First-principles data

Q: What does r²SCAN+rVV10 give for V2MoTe6 in C2/m?
A: The vanadium 3d occupation number per atom is 3.9, the barycentre of the filled part of the V 3d band referenced to the Fermi energy is -1.88 eV, the molybdenum 4d occupation number per atom is 5.4, the barycentre of the filled part of the Mo 4d band referenced to the Fermi energy is -2.51 eV, the tellurium 5s occupation number per atom is 1.8 and the barycentre of the filled part of the Te 5s band referenced to the Fermi energy is -11.38 eV.

Task: estimate the r2SCAN result for Pt2PdAs in Cmcm, No. 63.
Answer: arsenic 4p occupation number per atom 3.3 and barycentre of the filled part of the As 4p band referenced to the Fermi energy -5.86 eV

Q: What does r2SCAN give for InMgDy in P-62m, No. 189?
A: The dysprosium 5d occupation number per atom is 2.1, the barycentre of the filled part of the Dy 5d band referenced to the Fermi energy is -1.86 eV, the indium 5s occupation number per atom is 1.3, the barycentre of the filled part of the In 5s band referenced to the Fermi energy is -6.03 eV, the indium 5p occupation number per atom is 3.1 and the barycentre of the filled part of the In 5p band referenced to the Fermi energy is -2.01 eV.

Task: estimate the r²SCAN+rVV10 result for RbSn2Br5 in I4/mcm.
Answer: rubidium 4p occupation number per atom 6.0, band center ε_4p − E_VBM of occupied Rb states -9.59 eV, tin 5s occupation number per atom 1.9, band center ε_5s − E_VBM of occupied Sn states -4.77 eV, tin 5p occupation number per atom 1.5 and bromine 4p occupation number per atom 5.4

Task: estimate the r²SCAN+rVV10 result for MnNa2GeSe4 in I-4, No. 82.
Answer: manganese 3d occupation number per atom 5.3, band center ε_3d − E_VBM of occupied Mn states -2.71 eV, germanium 4s occupation number per atom 1.3, band center ε_4s − E_VBM of occupied Ge states -9.71 eV, germanium 4p occupation number per atom 2.2 and selenium 4p occupation number per atom 4.8

Q: What does r2SCAN give for Nd2W2O9 in P21/c?
A: The neodymium 5d occupation number per atom is 1.1, the band center ε_5d − E_VBM of occupied Nd states is -2.93 eV, the tungsten 5d occupation number per atom is 3.0, the band center ε_5d − E_VBM of occupied W states is -4.18 eV, the oxygen 2p occupation number per atom is 4.8 and the band center ε_2p − E_VBM of occupied O states is -2.27 eV.

Q: What does r2SCAN give for Sn2Ir2La5 in Cmce, No. 64?
A: The lanthanum 5d occupation number per atom is 2.1, the barycentre of the filled part of the La 5d band referenced to the Fermi energy is -2.06 eV, the lanthanum 4f occupation number per atom is 0.2, the barycentre of the filled part of the La 4f band referenced to the Fermi energy is -1.68 eV, the iridium 5d occupation number per atom is 8.0 and the barycentre of the filled part of the Ir 5d band referenced to the Fermi energy is -2.49 eV.

Q: What does r²SCAN+rVV10 give for Ba2MgZnBi4 in I-4m2?
A: The bismuth 6p occupation number per atom is 4.2 and the barycentre of the filled part of the Bi 6p band referenced to the Fermi energy is -2.06 eV.

Task: estimate the r2SCAN result for Al3Rh2Mg in Cmcm, No. 63.
Answer: rhodium 4d occupation number per atom 8.6, barycentre of the filled part of the Rh 4d band referenced to the Fermi energy -3.30 eV, aluminum 3p occupation number per atom 2.1 and barycentre of the filled part of the Al 3p band referenced to the Fermi energy -3.71 eV

Q: What does r2SCAN give for OsMnKO6 in P312, No. 149?
A: The potassium 3p occupation number per atom is 6.0, the band center ε_3p − E_VBM of occupied K states is -11.93 eV, the manganese 3d occupation number per atom is 4.8, the band center ε_3d − E_VBM of occupied Mn states is -3.92 eV, the osmium 5d occupation number per atom is 4.8 and the band center ε_5d − E_VBM of occupied Os states is -6.03 eV.

Q: What does r2SCAN give for AlPt6Ba2P in R-3m, No. 166?
A: The phosphorus 3p occupation number per atom is 3.8 and the barycentre of the filled part of the P 3p band referenced to the Fermi energy is -5.07 eV.

Task: estimate the r²SCAN+rVV10 result for AuBa4I2Br in P2/m, No. 10.
Answer: barium 5p occupation number per atom 6.0, barycentre of the filled part of the Ba 5p band referenced to the Fermi energy -14.88 eV, gold 5d occupation number per atom 9.8, barycentre of the filled part of the Au 5d band referenced to the Fermi energy -4.69 eV, iodine 5p occupation number per atom 5.7 and barycentre of the filled part of the I 5p band referenced to the Fermi energy -5.40 eV